Computed values

* BiKRbCs (space group #216): PBEsol+D3 (remark: without LO-TO splitting) highest optical phonon frequency at Γ 95 cm-1